First-principles data

According to DD-PBE0 on HSE06 geometries, a Cr dopant on a Ga site in InGaZnO4 (IGZO) (P2/m) (Ga and Zn ordered in rows, charge 0, spin 3/2, about Cs symmetry, nucleus: Ga with 5 O at 1.86 to 2.20 Å, 3.36 Å from the atom with the most spin, mean of 2 alike) has a ⁶⁹Ga quadrupole coupling constant of 13.8 MHz and a local spin population from Voronoi analysis of 0.007 electrons.